Calculated properties

crystal  system  functional  remark  result
gas-phase reaction AsEt3 + H2O → AsEt2(OH) + C2H6  -  transition-state theory on ωB97M-V//PBE0-D3(BJ)  not checked against measurements; the barrier from the reactants' complex may be much higher  log10 of the pseudo-first-order rate constant in s⁻¹ at 100 Pa of co-reactant and 200 °C -26.2; log10 of the pseudo-first-order rate constant in s⁻¹ at 100 Pa of co-reactant and 300 °C -21.1; log10 of the pseudo-first-order rate constant in s⁻¹ at 100 Pa of co-reactant and 400 °C -17.5
gas-phase reaction LaMe3 + NH3 → LaMe2(NH2) + CH4  -  transition-state theory on r²SCAN-D4//PBE0-D3(BJ)  not checked against measurements; the reactants first form a complex; the barrier from the reactants' complex may be much higher  log10 of the pseudo-first-order rate constant in s⁻¹ at 100 Pa of co-reactant and 400 °C 6.3
gas-phase reaction Si(NMe2)4 + HF → SiF(NMe2)3 + HNMe2  -  transition-state theory on PBE0-D3(BJ)  not checked against measurements; the barrier from the reactants' complex may be much higher  log10 of the pseudo-first-order rate constant in s⁻¹ at 100 Pa of co-reactant and 200 °C -1.6; log10 of the pseudo-first-order rate constant in s⁻¹ at 100 Pa of co-reactant and 300 °C -0.9; log10 of the pseudo-first-order rate constant in s⁻¹ at 100 Pa of co-reactant and 400 °C -0.4
gas-phase reaction Ir(allyl)(C2H4)2 + NH3 → Ir(NH2)(C2H4)2 + propene  -  transition-state theory on PBE0-D3(BJ)  not checked against measurements; the saddle lies below the separated products; the barrier from the reactants' complex may be much higher  log10 of the pseudo-first-order rate constant in s⁻¹ at 100 Pa of co-reactant and 200 °C -10.4; log10 of the pseudo-first-order rate constant in s⁻¹ at 100 Pa of co-reactant and 300 °C -8.3; log10 of the pseudo-first-order rate constant in s⁻¹ at 100 Pa of co-reactant and 400 °C -6.8
the gas-phase reaction In(iPr-amd) + H2O → In(OH) + HiPr-amd  iPr-amd: N,N'-diisopropylacetamidinato  transition-state theory on PBE0-D3(BJ)  not checked against measurements; the saddle lies below the separated products; the reactants first form a complex; the barrier from the reactants' complex may be much higher  log10 of the pseudo-first-order rate constant in s⁻¹ at 100 Pa of co-reactant and 200 °C 4.1; log10 of the pseudo-first-order rate constant in s⁻¹ at 100 Pa of co-reactant and 300 °C 3.7; log10 of the pseudo-first-order rate constant in s⁻¹ at 100 Pa of co-reactant and 400 °C 3.4
gas-phase reaction Zn(OEt)2 + HF → ZnF(OEt) + EtOH  -  transition-state theory on r²SCAN-D4//PBE0-D3(BJ)  not checked against measurements; the saddle lies below the separated products; the reactants first form a complex; the barrier from the reactants' complex may be much higher  log10 of the pseudo-first-order rate constant in s⁻¹ at 100 Pa of co-reactant and 400 °C 6.8
gas-phase reaction MoCp2H2 + NH3 → MoCp2H(NH2) + H2  -  transition-state theory on PBE0-D3(BJ)  not checked against measurements; the barrier from the reactants' complex may be much higher  log10 of the pseudo-first-order rate constant in s⁻¹ at 100 Pa of co-reactant and 200 °C -25.4; log10 of the pseudo-first-order rate constant in s⁻¹ at 100 Pa of co-reactant and 300 °C -20.4; log10 of the pseudo-first-order rate constant in s⁻¹ at 100 Pa of co-reactant and 400 °C -16.8
the gas-phase reaction Ta(NtBu)(NMe2)3 + HF → Ta(NtBu)F(NMe2)2 + HNMe2  -  transition-state theory on ωB97M(2)//PBE0-D3(BJ)  not checked against measurements; the reactants first form a complex; the barrier from the reactants' complex may be much higher  log10 of the pseudo-first-order rate constant in s⁻¹ at 100 Pa of co-reactant and 200 °C 5.9; log10 of the pseudo-first-order rate constant in s⁻¹ at 100 Pa of co-reactant and 300 °C 5.4; log10 of the pseudo-first-order rate constant in s⁻¹ at 100 Pa of co-reactant and 400 °C 5.0
the gas-phase reaction BiEt3 + H2O → BiEt2(OH) + C2H6  -  transition-state theory on PBE0-D3(BJ)  not checked against measurements; the barrier from the reactants' complex may be much higher  log10 of the pseudo-first-order rate constant in s⁻¹ at 100 Pa of co-reactant and 200 °C -13.8; log10 of the pseudo-first-order rate constant in s⁻¹ at 100 Pa of co-reactant and 300 °C -10.9; log10 of the pseudo-first-order rate constant in s⁻¹ at 100 Pa of co-reactant and 400 °C -8.8
gas-phase reaction In(OEt)3 + H2S → In(OEt)2(SH) + EtOH  -  transition-state theory on r²SCAN-D4//PBE0-D3(BJ)  not checked against measurements; the reactants first form a complex; the barrier from the reactants' complex may be much higher  log10 of the pseudo-first-order rate constant in s⁻¹ at 100 Pa of co-reactant and 300 °C 6.5; log10 of the pseudo-first-order rate constant in s⁻¹ at 100 Pa of co-reactant and 400 °C 5.8
gas-phase reaction AsH3 + HF → AsH2F + H2  -  transition-state theory on ωB97M(2)//PBE0-D3(BJ)  not checked against measurements; the barrier from the reactants' complex may be much higher  log10 of the pseudo-first-order rate constant in s⁻¹ at 100 Pa of co-reactant and 200 °C -21.5; log10 of the pseudo-first-order rate constant in s⁻¹ at 100 Pa of co-reactant and 300 °C -17.0; log10 of the pseudo-first-order rate constant in s⁻¹ at 100 Pa of co-reactant and 400 °C -13.9
gas-phase reaction B(OEt)3 + H2S → B(OEt)2(SH) + EtOH  -  transition-state theory on PBE0-D3(BJ)  not checked against measurements; the barrier from the reactants' complex may be much higher  log10 of the pseudo-first-order rate constant in s⁻¹ at 100 Pa of co-reactant and 200 °C -9.0; log10 of the pseudo-first-order rate constant in s⁻¹ at 100 Pa of co-reactant and 300 °C -7.0; log10 of the pseudo-first-order rate constant in s⁻¹ at 100 Pa of co-reactant and 400 °C -5.5
gas-phase reaction MoF6 + NH3 → MoF5(NH2) + HF  -  transition-state theory on ωB97M(2)//PBE0-D3(BJ)  not checked against measurements; the barrier from the reactants' complex may be much higher  log10 of the pseudo-first-order rate constant in s⁻¹ at 100 Pa of co-reactant and 200 °C -6.0; log10 of the pseudo-first-order rate constant in s⁻¹ at 100 Pa of co-reactant and 300 °C -4.5; log10 of the pseudo-first-order rate constant in s⁻¹ at 100 Pa of co-reactant and 400 °C -3.3
gas-phase reaction AsEt3 + NH3 → AsEt2(NH2) + C2H6  -  transition-state theory on CCSD(T)//PBE0-D3(BJ)  not checked against measurements; the barrier from the reactants' complex may be much higher  log10 of the pseudo-first-order rate constant in s⁻¹ at 100 Pa of co-reactant and 200 °C -27.3; log10 of the pseudo-first-order rate constant in s⁻¹ at 100 Pa of co-reactant and 300 °C -22.0; log10 of the pseudo-first-order rate constant in s⁻¹ at 100 Pa of co-reactant and 400 °C -18.3
gas-phase reaction Sn(tBu)(NMe2)3 + HF → SnF(NMe2)3 + isobutane  -  transition-state theory on PBE0-D3(BJ)  not checked against measurements; the barrier from the reactants' complex may be much higher  log10 of the pseudo-first-order rate constant in s⁻¹ at 100 Pa of co-reactant and 200 °C -8.8; log10 of the pseudo-first-order rate constant in s⁻¹ at 100 Pa of co-reactant and 300 °C -6.9; log10 of the pseudo-first-order rate constant in s⁻¹ at 100 Pa of co-reactant and 400 °C -5.5
the gas-phase reaction IrF3 + H2 → IrHF2 + HF  -  transition-state theory on CCSD(T)//PBE0-D3(BJ)  not checked against measurements; the program warned about an electronic state; a large T1 diagnostic; oxidative addition wasn't searched  log10 of the pseudo-first-order rate constant in s⁻¹ at 100 Pa of co-reactant and 200 °C 2.0; log10 of the pseudo-first-order rate constant in s⁻¹ at 100 Pa of co-reactant and 300 °C 2.4; log10 of the pseudo-first-order rate constant in s⁻¹ at 100 Pa of co-reactant and 400 °C 2.6
gas-phase reaction SiBr4 + NH3 → SiBr3(NH2) + HBr  -  transition-state theory on PBE0-D3(BJ)  not checked against measurements; the barrier from the reactants' complex may be much higher  log10 of the pseudo-first-order rate constant in s⁻¹ at 100 Pa of co-reactant and 200 °C -3.0; log10 of the pseudo-first-order rate constant in s⁻¹ at 100 Pa of co-reactant and 300 °C -2.0; log10 of the pseudo-first-order rate constant in s⁻¹ at 100 Pa of co-reactant and 400 °C -1.3
gas-phase reaction NbI5 + NH3 → NbI4(NH2) + HI  -  transition-state theory on PBE0-D3(BJ)//ωB97M-V  not checked against measurements; the saddle lies below the separated products; the barrier from the reactants' complex may be much higher  log10 of the pseudo-first-order rate constant in s⁻¹ at 100 Pa of co-reactant and 200 °C -1.4; log10 of the pseudo-first-order rate constant in s⁻¹ at 100 Pa of co-reactant and 300 °C -0.8; log10 of the pseudo-first-order rate constant in s⁻¹ at 100 Pa of co-reactant and 400 °C -0.3
gas-phase reaction Rh(thd)3 + NH3 → Rh(NH2)(thd)2 + Hthd  thd: 2,2,6,6-tetramethyl-3,5-heptanedionato  transition-state theory on ωB97M-V//PBE0-D3(BJ)  not checked against measurements; the saddle lies below the separated products; a lower saddle may have been missed; the barrier from the reactants' complex may be much higher  log10 of the pseudo-first-order rate constant in s⁻¹ at 100 Pa of co-reactant and 200 °C -9.8; log10 of the pseudo-first-order rate constant in s⁻¹ at 100 Pa of co-reactant and 300 °C -7.7; log10 of the pseudo-first-order rate constant in s⁻¹ at 100 Pa of co-reactant and 400 °C -6.1
gas-phase reaction W(OiPr)6 + NH3 → W(NH2)(OiPr)5 + iPrOH  -  transition-state theory on r²SCAN-D4//PBE0-D3(BJ)  not checked against measurements; the barrier from the reactants' complex may be much higher  log10 of the pseudo-first-order rate constant in s⁻¹ at 100 Pa of co-reactant and 200 °C -11.0; log10 of the pseudo-first-order rate constant in s⁻¹ at 100 Pa of co-reactant and 300 °C -8.7; log10 of the pseudo-first-order rate constant in s⁻¹ at 100 Pa of co-reactant and 400 °C -7.1
gas-phase reaction Ir(MeCp)(cod) + NH3 → Ir(NH2)(cod) + MeCpH  cod: 1,5-cyclooctadiene  transition-state theory on ωB97M(2)//ωB97M-V  not checked against measurements; the saddle lies below the separated products; a species has a lower, rearranged form; the barrier from the reactants' complex may be much higher  log10 of the pseudo-first-order rate constant in s⁻¹ at 100 Pa of co-reactant and 200 °C -18.6; log10 of the pseudo-first-order rate constant in s⁻¹ at 100 Pa of co-reactant and 300 °C -13.7; log10 of the pseudo-first-order rate constant in s⁻¹ at 100 Pa of co-reactant and 400 °C -10.3
gas-phase reaction MoCl6 + NH3 → MoCl5(NH2) + HCl  -  transition-state theory on ωB97M(2)//PBE0-D3(BJ)  not checked against measurements; the barrier from the reactants' complex may be much higher  log10 of the pseudo-first-order rate constant in s⁻¹ at 100 Pa of co-reactant and 200 °C -2.9; log10 of the pseudo-first-order rate constant in s⁻¹ at 100 Pa of co-reactant and 300 °C -1.8; log10 of the pseudo-first-order rate constant in s⁻¹ at 100 Pa of co-reactant and 400 °C -1.0
gas-phase reaction Se(OMe)2 + H2O → Se(OH)(OMe) + MeOH  -  transition-state theory on CCSD(T)//PBE0-D3(BJ)  not checked against measurements; the barrier from the reactants' complex may be much higher  log10 of the pseudo-first-order rate constant in s⁻¹ at 100 Pa of co-reactant and 200 °C -11.5; log10 of the pseudo-first-order rate constant in s⁻¹ at 100 Pa of co-reactant and 300 °C -9.0; log10 of the pseudo-first-order rate constant in s⁻¹ at 100 Pa of co-reactant and 400 °C -7.3
gas-phase reaction AlI3 + H2O → AlI2(OH) + HI  -  transition-state theory on PBE0-D3(BJ)  not checked against measurements; the saddle lies below the separated products; the reactants first form a complex; the barrier from the reactants' complex may be much higher  log10 of the pseudo-first-order rate constant in s⁻¹ at 100 Pa of co-reactant and 200 °C 3.9; log10 of the pseudo-first-order rate constant in s⁻¹ at 100 Pa of co-reactant and 300 °C 3.8; log10 of the pseudo-first-order rate constant in s⁻¹ at 100 Pa of co-reactant and 400 °C 3.8